DFT results

Formula & Case & Method & Remark & Rh 3d5/2 core-level binding energy relative to E$_F$ (calibrated against one experimental peak) [eV] & XPS chemical shift of Rh 3d5/2 from the substrate component [eV] \\
\hline
clean Rh(111) surface & surface Rh atom (bonded to 9 Rh, and to C of the adsorbate; 0.1 Å above the adsorbate-free surface's top heavy atom; one of 2 alike) beside intact adsorbed CpH, areal coverage of 1.01 per square nanometer & RPBE ΔSCF on r2SCAN+rVV10 geometries & its lab check passed, but had no case like this & 306.91 & -0.31 \\